{"compound": "SrZn3", "space_group": "Pmmn", "method": "PET-OMAD-S (machine-learned potential)", "remark": "without LO-TO splitting", "highest optical phonon frequency at Γ [cm⁻¹]": 217}
{"compound": "WN2(11-20)", "space_group": "P6422", "system": "thickness t = 9.7 Å", "method": "PBEsol", "surface energy [J m-2]": 2.57}
{"compound": "VWAs8", "space_group": "C2", "method": "LDA", "density of states within about 0.4 eV of the Fermi energy [states/eV per atom]": 0.351}
{"compound": "InGa4BP6", "space_group": "P1", "system": "point defect Pb_Ga (site 1 of 4), 1 of 8 replaced", "method": "LDA", "remark": "doubtful: it includes the strain energy of another functional's geometry", "substitutional energy [eV]": 1.90}
{"compound": "MoWGe2Si2", "space_group": "Amm2", "method": "N12", "remark": "doubtful: it includes the strain energy of another functional's geometry", "E_mix (ref. WGeSi and MoGeSi, both Fmm2) [meV per atom]": -2.442}
{"compound": "LaYPt2", "space_group": "Amm2", "method": "PBEsol", "density of states within about 0.2 eV of the Fermi energy [states/eV per atom]": 0.655, "mean Fermi speed [10⁵ m/s]": 4.856, "VRH shear modulus G [GPa]": 31.16, "Hill Young's modulus EH [GPa]": 84.91, "Hill-averaged Poisson ratio": 0.362, "longitudinal wave velocity of the polycrystalline aggregate [km s⁻¹]": 3.590}
{"compound": "Ca3Mg4(0 0 1)", "space_group": "I4/mmm", "system": "thickness t = 14.7 Å", "method": "vdW-DF-cx", "remark": "doubtful: it includes the strain energy of another functional's geometry", "surface energy [J m-2]": 0.82}
{"compound": "ScZrPtPd", "space_group": "F-43m", "method": "PBEsol", "C44 [GPa]": 46.52, "Hill-averaged Poisson ratio": 0.397, "longitudinal wave velocity of the polycrystalline aggregate [km s⁻¹]": 4.410, "polycrystalline shear wave velocity [km s⁻¹]": 1.823, "θD from the mean sound velocity [K]": 235.4}
{"compound": "SrGaSi", "space_group": "P-6m2", "system": "point defect Ge_Ga, 1 of 8 replaced", "method": "TASK", "density of states within about 0.4 eV of the Fermi energy [states/eV per atom]": 0.300}
{"compound": "Ti5NbC2N4", "space_group": "P3m1", "system": "point defect Va_Ti^{0} (site 3 of 5), 48 atoms per supercell", "method": "HSE06", "density of states within about 0.4 eV of the Fermi energy [states/eV per atom]": 0.257}
{"compound": "Ge3Si6C(11-20)", "space_group": "R3m", "system": "thickness t = 5.6 Å", "method": "PBEsol", "remark": "doubtful: the cells may differ in a second way, such as a distortion that only some of them made, so their differences needn't come from the stated change", "density of states within about 0.2 eV of the Fermi energy [states/eV per atom]": 0.289}
{"compound": "InGaSSe", "space_group": "Pmn21", "system": "point defect Ga_In^{0}, relative to the pure elements, supercell of 32 atoms", "method": "PET-OMAD-S (machine-learned potential)", "energy of formation [eV]": 0.02}
{"compound": "Y7FeI12", "space_group": "R-3", "system": "point defect Sc_Y (6-fold site), 1 of 14 replaced", "method": "PBEsol+DMFT", "maximum long-time d-shell magnetic moment in the paramagnetic phase [μ_B]": 0.074, "maximum equal-time d-shell moment [μ_B]": 1.664}
{"compound": "KMgCuS2", "space_group": "P2/c", "method": "RS-DDH", "calculated largest eigenvalue gap in the neighborhood of the Fermi level [eV]": 4.451, "calculated gap between the highest occupied and lowest unoccupied levels [eV]": 4.451}
{"compound": "Re4Al11", "space_group": "P-1", "system": "point defect Ge_Al (site 2 of 6), 4.55% Ge-doped", "method": "PBEsol", "density of states within about 0.4 eV of the Fermi energy [states/eV per atom]": 0.200}
{"compound": "Fe9Al8In4", "space_group": "P1", "method": "HSE06", "remark": "doubtful: it includes the strain energy of another functional's geometry", "ΔHf [eV atom⁻¹]": -0.03}